{"compound": "reaction of H3PO4 with Hf(OH)3(NHHfF3) in water to give P(O)(OH)2(OHfF3) and Hf(OH)3(NH2)", "system": "undissociated species, c = 1 mol/L, pure H2O as implicit solvent only", "method": "ωB97M-V/SMD//B3LYP-D4", "remark": "checked against only a few measurements", "reaction Gibbs energy Δ_rG at 25 °C [kJ/mol]": -66.7, "electronic reaction energy ΔE [kJ/mol]": -66.0}
{"compound": "amorphous indium gallium zinc oxide with an atomic ratio of In:Ga:Zn = 2:1:3", "system": "O atom (bonded to 1 Ga and 3 Zn at 1.96 to 2.03 Å), defect-free quenched configuration #6", "method": "HSE06 on r2SCAN geometries", "remark": "such values missed their lab check; a learned potential made the glass", "electric quadrupole coupling constant C_Q of the O-17 nucleus [MHz]": -3.27}
{"compound": "polar Pca2₁ ZrO2 with anion-site C at 3.12% and charge-compensating O vacancies at 3.12% of the O sites", "system": "zero stress, Zr32C2O60 supercell, homogeneous switching with the polar and spacer layers exchanging roles", "method": "r2SCAN+rVV10", "remark": "this method missed its lab check; real films switch at far lower fields", "E_c,int from the path's maximum slope, forward direction [MV/cm]": 7.6, "E_c,int from the path's maximum slope, backward direction [MV/cm]": 2.4}
{"compound": "RuAl", "space_group": "Pm-3m", "system": "Y diffusion by exchange with a vacancy, substitutional on the Ru site, paired with V_Ru", "method": "PBEsol on r2SCAN geometries", "remark": "not checked against measurements; an upper bound; activation energies built on it missed their lab check", "migration barrier in all three dimensions [eV]": 2.20, "maximum saddle-point energy of the dopant-moving jumps, with the lowest dopant–vacancy pair as zero [eV]": 1.14}
{"compound": "wurtzite Al0.86Sc0.14N(0001) sandwiched between short-circuited N-terminated MoN(0001) electrodes", "system": "8-cation-plane alloy film, zigzag-chain minority-cation order, NiAs-type MoN strained to match, abrupt contacts, single-domain state", "method": "r2SCAN+rVV10", "remark": "this method missed its lab check; an electrode reconstructed; sensitive to spin; includes any change in the interface's bonding", "ferroelectric modulation of the electron barrier height (polarisation away from minus towards the electrode) [eV]": -0.73, "effective screening length of the electrodes [Å]": -0.025}
{"compound": "reaction Ru(CH2CHCHCH2)(PhEt)* → Ru(PhEt)* + CH2CHCHCH2* on Ru(10-15) precovered with 11.8 H per nm²", "system": "1.69 nm² cell, PhEt: ethylbenzene", "method": "rev-vdW-DF2", "remark": "this method missed its lab check on clean surfaces' barriers; an adsorbate's ring lies on the surface, and has nearly left its metal", "E_TS − E_IS, with the adsorbed reactant as initial state [eV]": 0.47}
{"compound": "baddeleyite-type HfO2", "system": "(Mg_Hf + Ti_Hf) complex, charge -1, spin 1/2, about C1 symmetry, nucleus: Ti with 7 O at 1.78 to 2.40 Å, part of the defect, 4.2 Å from the atom with the most spin", "method": "r2SCAN on HSE06 geometries", "remark": "transition-metal guests' couplings missed their lab check; this charge is never the stable one; in a test radical the isotropic part was over 25% off the all-electron value", "⁴⁷Ti isotropic hyperfine coupling constant [MHz]": -0.01, "⁴⁷Ti anisotropic hyperfine coupling b (A∥ = a + 2b) [MHz]": -0.04}
{"compound": "hexagonal La2O3", "system": "(Ge_La + N_O) complex, lowest-energy configuration for each charge state", "method": "DD-r2SCAN", "remark": "not checked against measurements", "lowest eigenvalue of the elastic dipole tensor in charge state 0 (positive for lattice expansion) [eV]": -7.4, "median of the three elastic dipole tensor eigenvalues for the defect with charge 0 (positive when the crystal tends to expand) [eV]": -7.3, "largest principal value of the elastic dipole tensor in charge state 0 (positive for lattice expansion) [eV]": 2.6}
{"compound": "amorphous Ga-Zn-O with Ga:Zn = 5:1", "system": "O atom (neighbours Ga at 1.94 Å (which has 3 O), Zn at 2.01 Å (4 O), Ga at 2.03 Å (4 O), Ga at 2.05 Å (5 O); 2.3 Å from the defect) at an O vacancy (charge 0; the missing O was bonded to 3 Ga; nearest metals Ga at 1.5 Å, Ga at 1.6 Å, Ga at 2.1 Å, Ga at 3.6 Å and Ga at 3.7 Å)", "method": "r2SCAN with half a core hole", "remark": "such values missed their lab check; a learned potential made the glass", "O K-edge NEXAFS onset shift referenced to the same atom without the defect [eV]": -0.54, "shift in the center of gravity of the O K-edge absorption relative to the same atom without the defect [eV]": -0.40}
{"compound": "4H-SiC with a nitrided SiO2 dielectric on its polar faces", "system": "O vacancy (charge +2; 4.3 Å into the amorphous SiO2 from the interface at the C face (000-1) of 4H-SiC; nearest its centre are O at 2.3 Å, O at 2.6 Å and Si at 2.7 Å) in a stack", "method": "PBEsol on HSE06 geometries", "remark": "atoms' shifts narrowly missed their lab check; one small model of the interface; atoms move off their sites", "defect-induced initial-state O 1s CLS of a single atom at 3.5 Å from the centre of the defect [eV]": 1.08, "initial-state contribution to the defect-induced Si 2p binding-energy shift ΔE_B of an individual atom 3.6 Å from the defect center (algebraically lower of 2 distinct shifts at that distance) [eV]": 0.86, "initial-state Si 2p core-electron binding energy shift (ΔCEBE) induced by the defect on one atom lying 3.6 Å from its centre, the higher in value of 2 classes at that radius [eV]": 1.85, "defect-induced initial-state Si 2p CLS of a single atom at 3.7 Å from the centre of the defect [eV]": 1.20, "defect-induced initial-state O 1s CLS of a single atom at 3.7 Å from the centre of the defect [eV]": 0.66}
{"compound": "Mg at the coincidence interface of Cu(111) with Al-terminated wurtzite AlN(0001)", "system": "one solute atom per 0.72 nm², matched at 13:9 surface cells, rotated by 13.9°, AlN strained by -2.2% and -2.2%", "method": "r2SCAN", "remark": "not checked against measurements; an idealized interface, with no sites tried inside the AlN; the conductor would break within itself first", "free-surface segregation energy of a solute from a substitutional site in bulk Cu to the Cu fracture surface (negative if bound) [eV]": -0.59}
{"compound": "N2 adsorbed on Ir(211) precovered with 9.1 NH per nm²", "system": "1.09 nm² cell", "method": "optB88-vdW//rev-vdW-DF2", "remark": "the same calculation in rev-vdW-DF2 missed its lab check on clean surfaces; the layer rearranges into a higher form than its reference, and a lower one may exist", "energy of adsorption (negative = exothermic) [eV]": -0.36, "coverage-induced change in adsorption energy from the clean surface (positive if weaker) [eV]": 0.59}
{"compound": "bond scission in adsorbed SiBrCH3 yielding SiCH3* + Br* on the Si/Ti-terminated (131) plane of the C54 polymorph of TiSi2 (Miller indices for a < b < c)", "method": "r2SCAN+rVV10//rev-vdW-DF2", "remark": "the same calculation in rev-vdW-DF2 missed its lab check", "E_TS − E_IS, with the adsorbed reactant as initial state [eV]": 0.04}
{"compound": "ZrSiO4", "space_group": "I41/amd", "system": "vacancy of O next to interstitial H, charge +1", "method": "r2SCAN", "remark": "the H fills the vacancy", "Bader atomic charge at a single Si site (distance to defect centre: 1.6 Å) [e]": 3.08, "Bader atomic charge at a single Zr site (distance to defect centre: 2.3 Å) [e]": 2.70, "Bader atomic charge at a single O site (distance to defect centre: 2.4 Å) [e]": -1.50, "Bader atomic charge at a single Zr site (distance to defect centre: 2.5 Å) [e]": 2.73, "Bader atomic charge at a single O site (distance to defect centre: 2.5 Å) [e]": -1.49, "2-atom average of the O net atomic charge (Bader) at 2.7 Å from the defect center [e]": -1.49}
{"compound": "BCl3 adsorbed on fluorinated bixbyite Y2O3(111), with 9.3 F per nm²", "system": "coverage 0.52 per nm², intact", "method": "RPBE-D3//r2SCAN+rVV10", "remark": "not checked against measurements; one of several forms of this termination", "adsorption energy, defined as E(adsorbate/surface) − E(surface) − E(free adsorbate) [eV]": -1.93}
{"compound": "Rh", "space_group": "Fm-3m", "system": "cleavage through a sheet of Sc on Rh sites in the (111) plane, 4.0 Sc per nm² or 1 per 4 primitive cells of the plane, neutral cell, cut between atomic planes 2.19 Å apart", "method": "r2SCAN", "remark": "this method missed its lab check; r2SCAN probably overstates the clean faces' magnetism", "change in relaxed ideal work of fracture per Sc atom (energy at the new surface minus that in the bulk, negative if embrittling) [eV]": -0.24, "relative change in relaxed work of separation with respect to the pure crystal [%]": -3.3}
{"compound": "low-density amorphous InGaZnO4 (5.24 g/cm³)", "system": "O atom (bonded to 1 In, 1 Ga and 1 Zn; to 1 In, 1 Ga and 2 Zn without the defect; 3.37 Å from the defect) at interstitial H (charge -1; as a hydroxyl; nearest metals Zn at 2.5 Å, Zn at 2.6 Å, In at 2.8 Å, Ga at 2.9 Å and Zn at 3.1 Å)", "method": "r2SCAN", "remark": "such values missed their lab check; a learned potential made the glass; the structure isn't a minimum in HSE06; metals trap two of the electrons, and in HSE06 such forms are almost never as stable as charge +1", "electric quadrupole coupling constant C_Q of the O-17 nucleus [MHz]": 4.43, "η_Q": 0.40}
{"compound": "bare (111) face of Cu2O", "system": "C atom (in C2H5; bonded to 2 H and C, and to O of the surface) of reacted AlEt3 (split into C4H10Al (on Cu and O) and C2H5O (with O from the slab, with no bond to the surface)), surface coverage 0.81 nm⁻²", "method": "HSE06 ΔSCF on r2SCAN+rVV10 geometries", "remark": "not checked against measurements; another termination may be more stable; the surface is metastable, as it has a lower form; other products may be lower; less sure, as electrons probably drifted into a level that the hole pulls down", "C 1s binding energy shift relative to C bonded to 2 H, C and Al in gas-phase triethylaluminum [eV]": 2.43}
{"compound": "β-Ga2O3", "space_group": "C2/m", "system": "Ca on Ga's site next to Mg on Ga's site, in its lowest form at each charge", "method": "HSE06", "remark": "the pair may not be bound; not checked against measurements", "relaxation volume at charge -2, Fermi level at the top of the valence band [Å^3]": 16.7, "charge-state -2 relaxation volume, Fermi level pinned to the conduction band edge [Å^3]": 1.9, "strain derivative of the defect formation energy, dE_f/dε, for biaxial tension in the (001) plane, q = -2, E_F at the VBM [meV/%]": -301, "dE^f/dε under [100] uniaxial tension, charge state -2, E_F = E_V [meV/%]": -69}
{"compound": "fully H-covered 4H-SiC(0001) (one adatom on each surface Si site)", "system": "F atom (in ClF, which has no bond to the surface; bonded to Cl) of reacted ClF3 (split into ClF (with no bond to the surface) and 2 × F (on Si)), surface coverage 1.02 nm⁻²", "method": "r2SCAN ΔSCF on r2SCAN+rVV10 geometries", "remark": "not checked against measurements; other products may be lower", "initial-state contribution to the F 1s core-level shift relative to F bonded to Cl in gaseous ClF3, a mean over 3 such atoms [eV]": -1.64}
{"compound": "ZnO, layered hexagonal, buckling suppressed by constraint, cation-site dopants Li (4.17%) and Al (4.17%)", "system": "fully relaxed Zn44Li2Al2O48 supercell, one special quasi-random structure", "method": "r2SCAN+rVV10", "cell volume divided by the number of cation sites [Å^3]": 22.12, "ratio of lattice constants c/a": 1.300}
{"compound": "Ge4Se3S", "space_group": "P-1", "system": "O on Se's site, an ordered alloy, on the 2i site with 3 Ge neighbours at a mean 2.56 Å, with the pure elements as reservoirs", "method": "r2SCAN+rVV10 with HSE06 band edges", "remark": "not checked against measurements", "defect formation energy E^f for a mid-gap Fermi level [eV]": -1.30, "most stable charge state with the Fermi level at midgap [e]": 0.00}
{"compound": "F adsorbed on clean AlN(10-10), coverage 8.6 nm⁻²", "system": "0.93 nm² slab cell", "method": "r2SCAN+rVV10", "remark": "a rebuilt layer, which a real surface needn't reach", "vacuum level offset between the modified and unmodified surfaces (modified minus unmodified), referenced to the bulk-like region of the slab [eV]": 3.26}
{"compound": "densified amorphous SiO2", "system": "reaction Si-O + HCl → Si-Cl + H-O of one molecule with one Si-O bond, at one 1.64 Å bond picked for a low transition state, with the attacked Si bonded to 4 O, and the leaving O to 2 Si at an angle of 133° to the bond, with the molecule beside it, before it reacts", "method": "r2SCAN+rVV10", "remark": "the glass is a bond-switching model", "Si···O separation of the attacked centre and the leaving atom [Å]": 1.66, "distance between the attacked Si and the Cl of the molecule [Å]": 3.16, "Cl(molecule)–H(transferred) distance [Å]": 1.29, "interatomic distance between the departing O and the migrating H [Å]": 1.87}
{"compound": "hydroxylated wurtzite ZnO(0001), with 5.6 bridging OH per nm²", "system": "surface Zn atom (bonded to 5 O, and to Cl of the adsorbate; 1.0 Å below the adsorbate-free surface's top heavy atom) beside intact adsorbed BCl3, coverage 0.92 per nm²", "method": "PBEsol ΔSCF on r2SCAN+rVV10 geometries", "remark": "its lab check passed, but had no case like this; the slab has an unscreened polarization field; the slab's own field lowers the top's lines by roughly 0.2 eV against the substrate's; its calibration, in a metal, may not carry over; at best metastable, as a reacted form is lower; a bond of the surface opens", "Zn 2p3/2 core-level binding energy (CLBE, from the surface's pre-adsorption vacuum level, aligned to one measured peak) [eV]": 1023.99}
{"compound": "H interstitial in amorphous In-Ga-Zn-O (In:Ga:Zn = 2:1:2)", "method": "HSE06 (relaxed in HSE06)", "remark": "a learned potential made the glass; not checked against measurements", "σ(E_m,min) over sites, proton hop to another O, q = +1 [eV]": 0.24}
{"compound": "gaseous SnCl3(NiPr2)", "system": "name: trichloro(diisopropylamido)tin", "method": "binary-encounter-Bethe (BEB) theory on G0W0 levels//ωB97X-D3(BJ)", "remark": "not checked against measurements", "total electron ionization cross section at 10 eV [Å²]": 0.159, "total electron ionization cross section at 12 eV [Å²]": 0.583, "total electron ionization cross section at 15 eV [Å²]": 4.06, "total electron ionization cross section at 20 eV [Å²]": 11.9, "total electron ionization cross section at 30 eV [Å²]": 22.8, "total electron ionization cross section at 50 eV [Å²]": 31.5}
{"compound": "amorphous indium gallium zinc oxide with an atomic ratio of In:Ga:Zn = 3:1:1", "system": "Zn atom (bonded to 4 O at 1.96 to 2.11 Å), defect-free quenched configuration #7", "method": "r2SCAN", "remark": "such values missed their lab check; a learned potential made the glass", "⁶⁷Zn quadrupole coupling C_Q (eQV_zz/h) [MHz]": 22.7, "η_Q": 0.27}
{"compound": "amorphous indium gallium zinc oxide with an atomic ratio of In:Ga:Zn = 1:3:6", "system": "O atom (bonded to 1 Ga and 3 Zn; 3.36 Å from the defect) at an O vacancy with one H 4.0 Å away (charge -1; as H on metal; the missing O was bonded to 2 Ga and 2 Zn; the metals nearest to the vacant site are Ga at 1.3 Å, Zn at 1.8 Å, Zn at 2.0 Å, Zn at 3.1 Å and Ga at 3.6 Å)", "method": "LAK on r2SCAN geometries", "remark": "such values missed their lab check; a learned potential made the glass; metals trap two of the electrons, and in HSE06 such forms are almost never as stable as charge +1; includes a lasting rearrangement of the glass", "electric quadrupole coupling constant C_Q of the O-17 nucleus [MHz]": 2.49}
{"compound": "RuSi", "space_group": "Pm-3m", "system": "Os on Ru's site", "method": "optB86b-vdW on r2SCAN geometries", "remark": "not checked against measurements", "heat of solution of osmium (references: bulk Os and bulk Ru) [eV]": 0.60}
{"compound": "ordered Hf0.5Zr0.5O2", "space_group": "Pc", "system": "S_O center, on the O sublattice with 2 Hf and 1 Zr neighbours, average bond length 2.11 Å, total magnetization 1 μB for q = +1 and 0 μB for q = 0", "method": "HISS", "remark": "one charge is never the lowest (negative U); such values missed their lab check", "classical (Franck-Condon) emission energy for radiative electron capture at charge +1 [eV]": 3.39, "vertical electron photoionization energy of the defect in charge state 0 [eV]": 5.47}
{"compound": "vapor-phase conversion of NbH3F2 and BH3 into NbH4F and BH2F by exchange of ligands", "method": "collision-limit rate theory on PBE0-D3(BJ)//ωB97X-D3(BJ)", "remark": "not checked against measurements; no saddle was found, and the real rate may be far lower; one step's saddle wasn't found in DFT; the pair may be trapped as a complex", "log10 of an upper limit on the rate constant (cm³ molecule⁻¹ s⁻¹) at 100 °C in the high-pressure limit": -19.2, "log10 of an upper limit on the rate constant (cm³ molecule⁻¹ s⁻¹) at 200 °C in the high-pressure limit": -16.8, "log10 of an upper limit on the rate constant (cm³ molecule⁻¹ s⁻¹) at 300 °C in the high-pressure limit": -15.2, "log10 of an upper limit on the rate constant (cm³ molecule⁻¹ s⁻¹) at 400 °C in the high-pressure limit": -14.1}